DFT results

Formula	Symmetry	Method	Result
BaBi2Sb	P42/mmc	r2SCAN meta-GGA	width of the spectral range with hyperbolic behavior 0.00 eV; chroma C* 2; CIE L* 79; a* (redness/greenness) 0.00; CIE 1976 colour parameter b* 2; minimum plasma energy over polarizations 2.80 eV
Sn(NH₂)₂F₂	No. 12	the Bethe-Salpeter equation (on r2SCAN's bands)	lowest singlet exciton binding energy from the Bethe–Salpeter equation 0.852 eV; energy of the first bright exciton relative to the lowest singlet exciton 676 meV; energy of the first non-dark singlet exciton relative to the lowest singlet 676 meV; singlet–triplet energy gap ΔE_ST 216.1 meV
MgCu2-type BaRh₂	-	GGA-PBEsol	D_calc 9.75 g/cc; density of states at the Fermi energy 1.65 per eV per atom
Li₉Cr₂F₁₅	No. 2	r2SCAN+U	calculated minimum direct band gap 4.21 eV
LiZnGe	P-6m2	r2SCAN, from the optical spectrum	plasma frequency ω_p of the free electrons 4.04 eV
thallium indium disulfide-III	-	r2SCAN meta-GGA	m_h* along the heaviest direction 2.19 m_0; energy separation between the highest and second-highest valence bands at the VBM k-point 1.00 eV; smallest splitting between the lowest and next conduction bands near the conduction band minimum 1.00 eV; smallest energy separation to the next band among states near the valence band maximum 0.77 eV
AlTi₄N₅	No. 160	r2SCAN meta-GGA	calculated energy gap 0.0 eV
MgBeAl2Te5	Cm	r2SCAN meta-GGA	net magnetic moment μ 0.0 Bohr magnetons per atom